non-crystalline InGaZnO₄ formed by cooling at 3 kelvin per picosecond, O atom (bonded to 1 Ga and 3 Zn; 3.21 Å from the defect) at an O vacancy holding two H (charge 0; as two H on metals; the missing O was bonded to 3 In and 1 Zn; nearest metals Zn at 1.9 Å, In at 2.2 Å, In at 2.2 Å, In at 2.3 Å and Ga at 3.1 Å); HSE06 on r2SCAN geometries (remark: such values missed their lab check; a learned potential made the glass; the sign means little, as η is near 1); ¹⁷O NMR quadrupolar coupling parameter C_Q -2.11 MHz
amorphous multicomponent oxide with In, Ga and Zn cations in a mole ratio of 2:3:1, O atom (neighbours Ga at 1.87 Å (which has 4 O), In at 2.15 Å (5 O), In at 2.18 Å (6 O); 2.6 Å from the defect) at an O vacancy (charge +2; the missing O was bonded to 1 In and 2 Ga; nearest metals Ga at 2.2 Å, In at 2.3 Å, Ga at 2.4 Å, Ga at 3.4 Å and Zn at 3.5 Å); HSE06 on r2SCAN geometries (remark: such values missed their lab check; a learned potential made the glass); ¹⁷O NMR quadrupolar coupling parameter C_Q 5.21 MHz; EFG tensor asymmetry 0.76
amorphous multicomponent oxide with In, Ga and Zn cations in a mole ratio of 1:3:6, O atom (bonded to 2 In, 1 Ga and 1 Zn; 3.23 Å from the defect) at an O vacancy (charge +2; the missing O was bonded to 1 In and 2 Zn; nearest metals In at 2.1 Å, Zn at 2.3 Å, Zn at 3.0 Å, Ga at 3.3 Å and Zn at 3.4 Å); HSE06 on r2SCAN geometries (remark: such values missed their lab check; a learned potential made the glass); ¹⁷O NMR quadrupolar coupling parameter C_Q -3.95 MHz
amorphous In-Ga-Zn oxide (In:Ga:Zn = 1:3:2), O atom (bonded to 1 Ga and 2 Zn at 1.80 to 1.94 Å) (the higher in coupling of 2 such), defect-free, quenched sample 4; r²SCAN (remark: such values missed their lab check; a learned potential made the glass); ¹⁷O NMR quadrupolar coupling parameter C_Q 5.50 MHz; EFG tensor asymmetry 0.42
amorphous multicomponent oxide with In, Ga and Zn cations in a mole ratio of 3:1:1, O atom (neighbours In at 2.15 Å (which has 5 O), In at 2.17 Å (4 O), In at 2.24 Å (5 O), In at 2.43 Å (7 O); 2.84 Å from the defect) at an O vacancy holding two H (charge 0; as two H on metals; the missing O was bonded to 3 In; nearest metals In at 2.0 Å, In at 2.2 Å, In at 2.5 Å, Zn at 2.6 Å and In at 3.6 Å); LAK on r2SCAN geometries (remark: such values missed their lab check; a learned potential made the glass; the sign means little, as η is near 1); ¹⁷O NMR quadrupolar coupling parameter C_Q 2.92 MHz; EFG tensor asymmetry 0.90
amorphous In-Ga-Zn oxide (In:Ga:Zn = 4:2:3), O atom (bonded to 3 In; 2.97 Å from the defect) at interstitial H (charge -1; as H on metal; nearest metals In at 1.8 Å, Ga at 2.3 Å, Ga at 2.7 Å, Zn at 2.8 Å and Zn at 3.0 Å); r²SCAN (remark: such values missed their lab check; a learned potential made the glass; usually not the lowest form at this charge); ¹⁷O NMR quadrupolar coupling parameter C_Q 5.39 MHz; EFG tensor asymmetry 0.09
amorphous InGaO_x (In/Ga = 3/1), O atom (bonded to 4 In; 2.64 Å from the defect) at an O vacancy holding two H (charge +2; as one H on metal and a hydroxyl; the missing O was bonded to 3 In; nearest metals In at 1.8 Å, In at 2.2 Å, In at 2.3 Å, In at 3.7 Å and In at 3.7 Å); LAK on r2SCAN geometries (remark: such values missed their lab check; a learned potential made the glass); ¹⁷O NMR quadrupolar coupling parameter C_Q 2.09 MHz
amorphous multicomponent oxide with In, Ga and Zn cations in a mole ratio of 2:1:2, O atom (bonded to 3 In and 1 Zn; 3.25 Å from the defect) at interstitial H (charge +1; as a hydroxyl; nearest metals In at 2.6 Å, In at 2.7 Å, Zn at 2.7 Å, Zn at 2.8 Å and Zn at 3.0 Å); r²SCAN (remark: such values missed their lab check; a learned potential made the glass); ¹⁷O NMR quadrupolar coupling parameter C_Q 3.05 MHz; EFG tensor asymmetry 0.28